orthorhombic In₃PAsSb in Imm2, (010)-oriented surface, film 8.9 angstroms in thickness by DFT (PBE) → ionization potential 4.70 eV
CsI3 in Pnma, (001) surface, 5.2 Å film by DFT (PBE) → ionization potential 6.08 eV
rhombohedral InAlAsSb in R3m, (112̄0)-oriented surface, film 4.3 angstroms in thickness by DFT (PBEsol) → ionization potential 5.22 eV
orthorhombic sodium magnesium trifluoride in Pnma, (001)-oriented surface, film 5.4 angstroms in thickness by r²SCAN+rVV10 → ionization potential 8.18 eV